formula, space group, system, method, remark, ΔHf [eV/atom]
Co1 Ge2 La1, "Cmcm, #63", -, MS2, doubtful: it includes the strain energy of another functional's geometry, -0.7
Al2 C3 W5, "R-3m, #166", -, PET-OMat-S (machine-learned potential), -, 0.0
hexagonal Ni2In, P63/mmc, -, r2SCAN, -, 0.0
C1 Fe1 Y2, "Immm, #71", ferromagnetically ordered, AM05, -, -0.2
Li8 O16 S1 Se3, "P2, #3", -, HSE06, -, -1.5
N6 Nb3 Ta5, "C2/m, #12", -, BEEF-vdW, -, -0.9
Au6 Ge5, "C2/m, #12", -, PBEsol, -, 0.0
Al1 As1 In2 N2, "Cm, #8", -, PET-MAD-S 1.6 (machine-learned potential), -, -0.4
InGaSeTe, R3m, -, PET-OMAD-S+D3(BJ) (machine-learned potential), -, -0.3
Ge5 S5 Se1 Sn1, "Pm, #6", -, PET-OMat-S (machine-learned potential), -, -0.3
Al1 In3 N5 Sc1, "Imm2, #44", -, MACE-MPA-0 (machine-learned potential), -, -0.5
K1 O1 P2 Rb1 Sc2, "I4mm, #107", -, vdW-DF-C09, doubtful: it includes the strain energy of another functional's geometry, -1.7
Ru8 W1, "I4/mmm, #139", -, PBEsol, -, 0.1
Co1 In3 Ni4, "P4/mmm, #123", -, PET-OMat-S (machine-learned potential), -, 0.0
Ag1 Pd1 Sn4, "P4/mmm, #123", -, WC, -, -0.2
MgNi2Si3, I4/mmm, -, PBEsol, -, -0.4